First-principles data

We ran r²SCAN on Mg2IrGa (P63/mmc) and found that its density is 7.42 g/cm³, its energy relative to competing phases is -39 meV per atom, its cohesive energy of the solid is 3.85 eV atom⁻¹ and its density of states at the Fermi energy is 0.52 per eV per atom. When Cs$_{2}$ThRu$_{4}$Si$_{2}$P$_{2}$ (I4/mmm, #139) is calculated with r2SCAN+rVV10, the density is 5.91 g/cm³, the energy relative to competing phases is 8 meV per atom, the cohesive energy of the solid is 5.47 eV atom⁻¹ and the density of states at the Fermi energy is 0.43 per eV per atom. We ran r²SCAN on CsYH4 (P4/mbm) and found that its density is 3.02 g/cm³, its energy relative to competing phases is 199 meV per atom and its cohesive energy of the solid is 2.72 eV atom⁻¹. We ran r²SCAN on Heusler Co$_{2}$FeSi and found that its density is 7.63 g/cm³, its cohesive energy of the solid is 5.11 eV atom⁻¹ and its density of states at the Fermi energy is 0.167 per eV per atom.